Computed values

Within DFT-r2SCAN, a V_B center in hexagonal BN (defect charge -3, lattice constants taken from experiment) (remark: such values missed their lab check) is found to have a N 1s BE shift vs. defect-free bulk in the initial-state approximation (single atom 3.9 Å from the defect centre, higher-valued of 2 environments at this distance) of -2.72 eV.
Tricarbonyl(2,3-dimethylbutadiene)ruthenium adsorbed on a full inhibitor layer of 3-hexyne (bound by hexyne → C6H9* + ½ H2; 2.7 per nm²) on bare Cu(111) (1.48 nm² cell, gas at 10 Pa) was studied in transition-state theory on r²SCAN+rVV10 (remark: not checked against measurements; with estimated vibrations), where its log₁₀ of the equilibrium fractional surface coverage of the undissociated molecule at 250 °C, reactions excluded equals -9.3.
Within r²SCAN+rVV10 on rescaled rev-vdW-DF2 geometries, substitutional Cl on one Si site 4.5 Å below the Si-terminated IrSi(011) surface (lattice parameters b < a < c) (remark: the same calculation in rev-vdW-DF2 missed its lab check on pure metals; a whole plane shifted sideways, so it may depend on the slab's size) is found to have a Cl_Si defect formation energy with chemical potentials fixed by gas-phase HCl minus ½ H2 for Cl and the elemental solid for Si of 4.43 eV.
gaseous PtCp2 was studied in ωB97M-V//PBE0-D3(BJ), where its spin multiplicity of the lowest-energy spin state equals 1.
The reaction EtSH → SEt* + H* (by S-H scission; EtSH = ethanethiol) on clean molybdenum (110) surface (at a gas pressure of 10 Pa, in a 1.12 nm² simulation cell) was studied in transition-state theory on rev-vdW-DF2//r²SCAN+rVV10 (remark: this method missed its lab check on sticking probabilities; with estimated vibrations), where its decadic logarithm of the rate coefficient in s⁻¹ for reaction out of the adsorbed state at 250 °C equals 11.6.
Within dielectric-dependent r²SCAN hybrid on r²SCAN geometries, interstitial silicon atom at a pure-edge Lomer dislocation in Si [Fd-3m] (Burgers vector 1/2⟨110⟩, line along ⟨110⟩, glide plane (001), core structure: 5/7 ring, one defect per 15.4 Å of line) (remark: the same calculation in r2SCAN missed its lab check; the crystal between the cell's cores is strongly sheared) is found to have a binding energy to the dislocation (positive = attractive) for a mid-gap Fermi level, charge state 0 at the core and +2 in the bulk of 2.08 eV.
Within r²SCAN+rVV10, MoCl5 adsorbed on a full inhibitor layer of acetylacetone (enol) (bound by Hacac + OH* → C5H7O2* + H2O; 3.0 per nm²) on hydroxylated monoclinic ZrO2(-111), with 4.5 bridging OH per nm² (1.33 nm² cell) (remark: the adsorbed precursor is ionized, so this holds only at about one per cell) is found to have a d_min(Cl_molecule–H_surface) of 2.45 angstrom, a z(Mo, precursor) − z(top heavy atom, undisturbed layer) of 1.1 angstrom and a net Bader charge of the adsorbed molecule of -0.43 e.
SiFCH3 on Ni-terminated δ-Ni2Si(100), axes b < a < c was studied in RPBE//rev-vdW-DF2 (remark: the same calculation in rev-vdW-DF2 missed its lab check), where its E_f (vs. CH4(g), SiH4(g), HF(g), H2(g)) equals -1.05 eV.
the aqueous conversion of [Cu(OH)(H2O)5]²⁺ (octahedral, triplet) to [Cu(OH)(H2O)4]²⁺ (square pyramidal, triplet) (balanced by liquid water) was studied in PBE0-D3(BJ)/SMD//B3LYP-D4 with no outer waters (remark: not checked against measurements; a ligand is largely a radical, so the oxidation state is only formal), where its standard Gibbs free energy change at 25 °C equals 8.5 kJ/mol.
an unsupported 5-cation-layer Hf0.5Zr0.5O2 (111) slab cleaved from the monoclinic P21/c phase (layer-by-layer Hf/Zr alternation, 4 O-to-NH substitution(s) per surface in a 49 Å² cell) was studied in r²SCAN+rVV10 (remark: not checked against measurements; sensitive to the arrangement of H), where its mean M–(μ_2-O) bond distance on the face with the lower vacuum energy level equals 2.00 angstrom, its average net charge from Bader partitioning for oxygen bonded to 2 cations at the surface with the lower vacuum energy level equals -1.29 e, its mean M–(μ_3-O) bond distance on the face with the lower vacuum energy level equals 2.12 angstrom, its average net charge from Bader partitioning for oxygen bonded to 3 cations at the surface with the lower vacuum energy level equals -1.33 e, its mean M–(μ_4-O) bond distance on the face with the lower vacuum energy level equals 2.22 angstrom and its average net charge from Bader partitioning for oxygen bonded to 4 cations at the surface with the lower vacuum energy level equals -1.34 e.
An O atom (neighbours Ga at 1.84 Å (which has 4 O), Zn at 1.90 Å (3 O), Zn at 1.93 Å (4 O); 2.49 Å from the defect) at an O vacancy holding one H (charge +1; as H on metal; the missing O was bonded to 1 Ga and 3 Zn; nearest metals Zn at 1.5 Å, Zn at 2.1 Å, Zn at 2.1 Å, Ga at 2.4 Å and Zn at 3.4 Å) in amorphous Ga-Zn oxide (Ga:Zn = 1:5) was studied in LAK ΔSCF on r²SCAN geometries (remark: not checked against measurements; a learned potential made the glass; without the cell's charged background, about 0.2 eV higher per unit of positive charge), where its O 1s chemical shift in binding energy, referenced to the average of all O sites in the defect-free film equals 0.13 eV.
C migration (inward) at RuAl(100) (Al termination) (1.4 C atoms per nm², from the lowest-energy adsorption site to the lowest-energy subsurface site at depth ≤ 2.15 Å) was studied in RPBE + harmonic transition-state theory on rescaled rev-vdW-DF2 geometries and vibrations (remark: not checked against measurements), where its decimal logarithm of the rate constant k in reciprocal seconds at 200 °C equals -3.6, its decimal logarithm of the rate constant k in reciprocal seconds at 300 °C equals -0.7 and its decimal logarithm of the rate constant k in reciprocal seconds at 400 °C equals 1.3.
Within r²SCAN ΔSCF on r²SCAN+rVV10 geometries, an O atom (in ClMoO2; bonded to Mo, and to Hf of the surface; one of 2 alike) of reacted MoO2Cl2 (split into ClMoO2 (on Hf and O) and Cl (on Hf)) on amorphous HfO2 with 6.7 F per nm² (coverage 0.84 per nm²) (remark: not checked against measurements; one small patch, and a learned potential made the glass; the surface is metastable, as it has a lower form; other products may be lower) is found to have an O 1s core-level shift (CLS) from the line of O bound to Mo in gas-phase MoO2Cl2 of -1.28 eV, an O 1s CLS in the initial-state approximation, relative to O bonded to Mo in isolated MoO2Cl2 molecules of 0.07 eV and a screening contribution to the O 1s binding energy shift with respect to O bound to Mo in gaseous MoO2Cl2 of -1.35 eV.
The reaction H2O(g) → OH* + H* (dissociative adsorption; OH goes to the Si atom and H to the Ge atom) at the two atoms of one dimer (bare Si and bare Ge) on otherwise H-saturated Si(001)(2×1) (2.36 nm² surface cell) was studied in r²SCAN+rVV10, where its R(O-Si) in the transition-state geometry, new bond equals 1.82 angstrom, its R(H-Ge) in the transition-state geometry, new bond equals 1.89 angstrom, its TS bond length of the O–H bond that is cleaved equals 1.25 angstrom and its lower bound on ν_imag at the transition state equals 1240 1/cm.
Within DFT-r2SCAN, an O atom (neighbours Ga at 2.03 Å (which has 5 O), Zn at 2.06 Å (4 O), In at 2.09 Å (5 O), In at 2.32 Å (6 O); 2.78 Å from the defect) at an O vacancy holding one H (charge +1; as H on metal; the missing O was bonded to 1 In, 1 Ga and 2 Zn; nearest metals Ga at 1.9 Å, In at 2.3 Å, Zn at 2.6 Å, Zn at 3.1 Å and In at 3.6 Å) in amorphous InGaZnO4 (remark: not checked against measurements; a learned potential made the glass; includes a lasting rearrangement of the glass; without the cell's charged background, about 0.2 eV higher per unit of positive charge; with the core hole its sign may differ) is found to have an initial-state O 1s core-level shift (CLS) from the mean O binding energy in the defect-free film of 0.17 eV and an O 1s BE shift (initial state only, same atom, defective minus pristine) of 0.58 eV.
wurtzite Al0.75Sc0.25N with substitutional Hf (8.33% of cations) and substitutional C (8.33% of anions) (single-domain, fully relaxed Al32Sc12Hf4C4N44 supercell, one special quasi-random structure) was studied in r²SCAN+rVV10 (remark: not checked against measurements), where its elastic modulus C11 equals 310 GPa, its elastic modulus C12 equals 157 GPa, its elastic modulus C13 equals 130 GPa, its elastic modulus C33 equals 228 GPa and its elastic modulus C44 equals 108 GPa.